We ran r²SCAN+rVV10 on rev-vdW-DF2 geometries on an ordered monolayer of the amine C6H7N (R-NH2 → RNH2*, R = phenyl) on clean β-Mo2N (001) surface (packing density 3.69 molecules/nm², 2 per supercell) (remark: this kind of calculation missed its lab check; r2SCAN+rVV10's magnetism here may be an artefact; such changes were mostly too negative; a ring has leant over, and binds through its carbons) and found that its WF shift vs. uncoated substrate is -1.26 eV.

We ran r²SCAN+rVV10 on rev-vdW-DF2 geometries on an ordered monolayer of the aminosilane C10H16F9NSi (O-H* + R-SiMe2(NMe2) → O-SiMe2R* + HNMe2, R = 1H,1H,2H,2H-perfluorohexyl) on hydroxylated (0001) surface of α-Al2O3 with a bridging OH coverage of 15.3 per nm² (packing density 3.41 molecules/nm², 2 per supercell) (remark: this kind of calculation missed its lab check; such changes were mostly too negative) and found that its surface-dipole contribution to the work function change on coating (vacuum-level step, no band bending) is 2.44 eV.

When an ordered monolayer of the alcohol C4H10O (R-OH → RO* + H*, R = butyl, H* on a surface anion) on bare β-Ga2O3(010) (1.46 molecules per nm², 1 per cell) is calculated with BEEF-vdW on rev-vdW-DF2 geometries (remark: this kind of calculation missed its lab check; such changes were mostly too negative; includes a rearrangement of the surface), the surface-dipole contribution to the work function change on coating (vacuum-level step, no band bending) is -0.12 eV.

When an ordered monolayer of the amine C6H7N (R-NH2 → RNH2*, R = phenyl) on uncovered (10-10) surface of hexagonal wurtzite-type ZnO (packing density 3.98 molecules/nm², 2 per supercell) is calculated with BEEF-vdW on rev-vdW-DF2 geometries (remark: this kind of calculation missed its lab check; such changes were mostly too negative), the surface-dipole contribution to the work function change on coating (vacuum-level step, no band bending) is -1.89 eV.

When an ordered monolayer of the sulfonic acid C18H38O3S (R-SO3H → RSO3* + ½ H2, R = octadecyl) on bare Rh(111) (3.22 molecules per nm², 1 per cell) is calculated with rev-vdW-DF2 (remark: this kind of calculation missed its lab check; such changes were mostly too negative), the WF shift vs. uncoated substrate is -0.25 eV.

When an ordered monolayer of the thiol C11H24S (R-SH → RS* + H*, R = undecyl, H* on a surface anion) on bare (10-10) surface of AlN (packing density 2.59 molecules/nm², 2 per supercell) is calculated with rev-vdW-DF2 (remark: this kind of calculation missed its lab check; such changes were mostly too negative), the surface-dipole contribution to the work function change on coating (vacuum-level step, no band bending) is -0.84 eV.

When an ordered monolayer of the sulfonic acid C4H10O3S (R-SO3H → RSO3* + ½ H2, R = butyl) on pristine Ta(110) (packing density 4.35 molecules/nm², 1 per supercell) is calculated with rev-vdW-DF2 (remark: this kind of calculation missed its lab check; such changes were mostly too negative; its size may be too small, as electrons can leak through the layer), the WF shift vs. uncoated substrate is -3.45 eV.

When an ordered monolayer of the phosphonic acid C18H39O3P (R-PO(OH)2 → RPO3* + H2, R = octadecyl) on pristine Al(111) (packing density 4.15 molecules/nm², 2 per supercell) is calculated with BEEF-vdW on rev-vdW-DF2 geometries (remark: this kind of calculation missed its lab check; such changes were mostly too negative; a thicker slab binds a little more weakly), the WF shift vs. uncoated substrate is -0.99 eV.

When an ordered monolayer of the sulfonic acid C18H38O3S (R-SO3H → RSO3* + ½ H2, R = octadecyl) on bare Au(111) (4.58 molecules per nm², 1 per cell) is calculated with r²SCAN+rVV10 on rev-vdW-DF2 geometries (remark: this kind of calculation missed its lab check; such changes were mostly too negative; without the herringbone reconstruction), the WF shift vs. uncoated substrate is -1.30 eV.

When an ordered monolayer of the sulfonic acid C10H5F17O3S (R-SO3H → RSO3* + ½ H2, R = 1H,1H,2H,2H-perfluorodecyl) on bare Ru(0001) (2.65 molecules per nm², 1 per cell) is calculated with BEEF-vdW on rev-vdW-DF2 geometries (remark: this kind of calculation missed its lab check; such changes were mostly too negative), the WF shift vs. uncoated substrate is -0.59 eV.

We ran rev-vdW-DF2 on an ordered monolayer of the phosphonic acid C11H26NO3P (R-PO(OH)2 → RPO3H* + ½ H2, R = 11-aminoundecyl) on bare Co(0001) (4.76 molecules per nm², 1 per cell) (remark: this kind of calculation missed its lab check; such changes were mostly too negative) and found that its WF shift vs. uncoated substrate is -2.16 eV.

When an ordered monolayer of the carboxylic acid C11H5F17O2 (R-COOH → RCOO* + H*, R = 1H,1H,2H,2H-perfluorodecyl, H* on a surface anion) on bare tetragonal SrTiO3(001), SrO-ended (packing density 2.2 molecules/nm², 2 per supercell) is calculated with BEEF-vdW on rev-vdW-DF2 geometries (remark: this kind of calculation missed its lab check; such changes were mostly too negative), the surface-dipole contribution to the work function change on coating (vacuum-level step, no band bending) is 1.66 eV.

We ran optB88-vdW on rev-vdW-DF2 geometries on an ordered monolayer of the amine C12H27N (R-NH2 → RNH2*, R = dodecyl) on pristine Pt(111) (packing density 4.28 molecules/nm², 2 per supercell) (remark: this kind of calculation missed its lab check; such changes were mostly too negative; noisy by about 0.05 eV) and found that its WF shift vs. uncoated substrate is -3.42 eV.

We ran optB88-vdW on rev-vdW-DF2 geometries on an ordered monolayer of the aminosilane C10H16F9NSi (O-H* + R-SiMe2(NMe2) → O-SiMe2R* + HNMe2, R = 1H,1H,2H,2H-perfluorohexyl) on 4H-SiC(0001), with one OH on each top Si atom (3.05 molecules per nm², 1 per cell) (remark: this kind of calculation missed its lab check; on the hexagonally stacked one of this polytype's two terraces; such changes were mostly too negative; the uncoated slab has two close forms, which differ in work function) and found that its surface-dipole contribution to the work function change on coating (vacuum-level step, no band bending) is 1.37 eV.

When an ordered monolayer of the carboxylic acid C13H10O2 (R-COOH → RCOO* + ½ H2, R = biphenyl-4-yl) on pristine Ni(111) (packing density 3.21 molecules/nm², 1 per supercell) is calculated with BEEF-vdW on rev-vdW-DF2 geometries (remark: this kind of calculation missed its lab check; such changes were mostly too negative), the WF shift vs. uncoated substrate is -1.12 eV.

We ran BEEF-vdW on rev-vdW-DF2 geometries on an ordered monolayer of the alkyne C8H6 (R-C≡CH → RCC* + ½ H2, R = phenyl) on pristine Ir(111) (packing density 3.93 molecules/nm², 2 per supercell) (remark: this kind of calculation missed its lab check; such changes were mostly too negative) and found that its WF shift vs. uncoated substrate is -2.16 eV.

We ran rev-vdW-DF2 on an ordered monolayer of the alcohol C18H38O (R-OH → RO* + ½ H2, R = octadecyl) on bare RuAl(110) (5.32 molecules per nm², 2 per cell) (remark: this kind of calculation missed its lab check; r2SCAN+rVV10's magnetism here may be an artefact; such changes were mostly too negative) and found that its WF shift vs. uncoated substrate is -2.20 eV.

When an ordered monolayer of the sulfonic acid C8H18O3S (R-SO3H → RSO3* + H*, R = octyl, H* on a surface anion) on pristine (110) surface of rutile TiO2 (packing density 2.61 molecules/nm², 1 per supercell) is calculated with rev-vdW-DF2 (remark: this kind of calculation missed its lab check; sensitive to the slab's thickness; such changes were mostly too negative), the surface-dipole contribution to the work function change on coating (vacuum-level step, no band bending) is -1.09 eV.

When an ordered monolayer of the phosphonic acid C18H39O3P (R-PO(OH)2 → RPO3H* + ½ H2, R = octadecyl) on bare (100) surface of ZrN (packing density 3.82 molecules/nm², 2 per supercell) is calculated with optB88-vdW on rev-vdW-DF2 geometries (remark: this kind of calculation missed its lab check; such changes were mostly too negative; noisy by about 0.05 eV), the WF shift vs. uncoated substrate is 0.29 eV.

We ran optB88-vdW on rev-vdW-DF2 geometries on an ordered monolayer of the aminosilane C22H49NSi (O-H* + R-SiMe2(NMe2) → O-SiMe2R* + HNMe2, R = octadecyl) on hydroxylated rutile SnO2(110), with 4.7 terminal OH and 4.7 bridging OH per nm² (3.11 molecules per nm², 2 per cell) (remark: this kind of calculation missed its lab check; sensitive to the slab's thickness; such changes were mostly too negative) and found that its surface-dipole contribution to the work function change on coating (vacuum-level step, no band bending) is -0.46 eV.

When an ordered monolayer of the phosphonic acid C11H26NO3P (R-PO(OH)2 → RPO3H* + H*, R = 11-aminoundecyl, H* on a surface anion) on bare (001) surface of the monoclinic polymorph of HfO2 (packing density 3.79 molecules/nm², 1 per supercell) is calculated with optB88-vdW on rev-vdW-DF2 geometries (remark: this kind of calculation missed its lab check; such changes were mostly too negative; the surface may rebuild to a lower form), the surface-dipole contribution to the work function change on coating (vacuum-level step, no band bending) is -2.46 eV.

When an ordered monolayer of the amine C12H27N (R-NH2 → RNH2*, R = dodecyl) on pristine (110) surface of rutile GeO2 (packing density 3.74 molecules/nm², 2 per supercell) is calculated with rev-vdW-DF2 (remark: this kind of calculation missed its lab check; sensitive to the slab's thickness; such changes were mostly too negative), the surface-dipole contribution to the work function change on coating (vacuum-level step, no band bending) is -3.23 eV.

We ran BEEF-vdW on rev-vdW-DF2 geometries on an ordered monolayer of the thiol C6H5F9S (R-SH → RS* + ½ H2, R = 1H,1H,2H,2H-perfluorohexyl) on bare Cu(100) (2.25 molecules per nm², 1 per cell) (remark: this kind of calculation missed its lab check; without the metal adatoms that real thiolates bind; such changes were mostly too negative) and found that its WF shift vs. uncoated substrate is -0.52 eV.

When an ordered monolayer of the phosphonic acid C7H9O3P (R-PO(OH)2 → RPO3H* + ½ H2, R = benzyl) on pristine Mo(110) (packing density 4.09 molecules/nm², 2 per supercell) is calculated with optB88-vdW on rev-vdW-DF2 geometries (remark: this kind of calculation missed its lab check; such changes were mostly too negative; noisy by about 0.05 eV), the WF shift vs. uncoated substrate is -1.77 eV.

We ran BEEF-vdW on rev-vdW-DF2 geometries on an ordered monolayer of the aminosilane C11H19NSi (O-H* + R-SiMe2(NMe2) → O-SiMe2R* + HNMe2, R = benzyl) on (0001) face of α-quartz (SiO2) carrying 9.7 geminal silanol groups per square nanometre (packing density 1.95 molecules/nm², 2 per supercell) (remark: this kind of calculation missed its lab check; such changes were mostly too negative) and found that its surface-dipole contribution to the work function change on coating (vacuum-level step, no band bending) is -0.66 eV.

We ran rev-vdW-DF2 on an ordered monolayer of the sulfonic acid C8H18O3S (R-SO3H → RSO3* + ½ H2, R = octyl) on bare (100) surface of TiN (packing density 3.74 molecules/nm², 1 per supercell) (remark: this kind of calculation missed its lab check; such changes were mostly too negative) and found that its WF shift vs. uncoated substrate is 1.08 eV.

When an ordered monolayer of the phosphonic acid C12H24F3O3P (R-PO(OH)2 → RPO3H* + ½ H2, R = 12,12,12-trifluorododecyl) on bare (110) surface of NiAl (packing density 3.46 molecules/nm², 2 per supercell) is calculated with r²SCAN+rVV10 on rev-vdW-DF2 geometries (remark: this kind of calculation missed its lab check; such changes were mostly too negative), the WF shift vs. uncoated substrate is -0.64 eV.